DFT results

| compound | case | theory | remark | result |
|---|---|---|---|---|
| non-crystalline HfO2 with 6.7 surface OH groups per square nanometer | reaction O-H* + HfCp(NMe2)3 → O-Hf(C5H5)(NMe2)2* + HNMe2 (HfCp(NMe2)3 = (cyclopentadienyl)tris(dimethylamido)hafnium) at a full inhibitor layer of 1-hexyne (bound by BuCCH + OH* → C6H9* + H2O; 5.0 per nm²), 1.19 nm² cell, gas at 10 Pa | transition-state theory on HSE06-D3(BJ)//r²SCAN+rVV10 | not checked against measurements; from a constrained structure, not a true saddle; one patch of a glass that a learned potential made; the final products' energy is unknown; with estimated vibrations | log10(r_net / s⁻¹) per site at 150 °C, competing reactions neglected -94.1; log10(r_net / s⁻¹) per site at 250 °C, competing reactions neglected -77.5; log10(r_net / s⁻¹) per site at 350 °C, competing reactions neglected -66.2 |
| amorphous SiO2 with 4.1 OH per nm² | (cyclopentadienyl)tris(dimethylamido)hafnium adsorbed on a full inhibitor layer of octylphosphonic acid (bound by OctPO3H2 + OH* → PC8H18O3* + H2O; 4.1 per nm²), less one molecule per cell,, 1.45 nm² cell | r²SCAN+rVV10 | not checked against measurements; one patch of a glass that a learned potential made; the reference layer relaxed to a lower form; the slab has a lower form | molecular ΔE_ads (negative for binding) -0.87 eV |
| clean W(110) surface | MoO2Br2 adsorbed on a full inhibitor layer of (dimethylamino)trimethylsilane (bound by SiMe3(NMe2) → SiC5H14N* + ½ H2; 2.0 per nm²), less one molecule per cell,, 1.48 nm² cell | r²SCAN+rVV10 | - | shortest adsorbate–surface Br–W distance (Br of the adsorbate, W of the surface) 2.66 Å; shortest adsorbate–surface O–W distance (O of the adsorbate, W of the surface) 1.87 Å; shortest adsorbate–surface Mo–W distance (Mo of the adsorbate, W of the surface) 2.57 Å; precursor Mo height above the top non-hydrogen atom of the undisturbed layer -2.5 Å; q_Bader of the adsorbed molecule -1.57 e |
| bare TiN(100) slab | reaction Ru(EtCp)2 → C14H17Ru* + H* (by C-H scission, on the surface's metal atoms; Ru(EtCp)2 = bis(ethylcyclopentadienyl)ruthenium) at a full inhibitor layer of benzaldehyde (bound by benzaldehyde → benzaldehyde*; 2.2 per nm²), 1.78 nm² cell | optB88-vdW//r²SCAN+rVV10 | not checked against measurements; other bonds change too | ΔEr for forming the adsorbed products from the non-interacting reactants 0.54 eV |